Calculated properties

Within detailed balance with unit sticking on r2SCAN+rVV10//rev-vdW-DF2, CH3C(CH3)C(CH3)CH3 adsorbed on Ru(10-15) (remark: the same calculation in rev-vdW-DF2 missed its lab check on binding energies) is found to have a log10 of the thermal desorption rate constant k_des in s⁻¹ at 200 °C of -6.3, a log10 of the thermal desorption rate constant k_des in s⁻¹ at 300 °C of -2.0 and a log10 of the thermal desorption rate constant k_des in s⁻¹ at 400 °C of 1.0.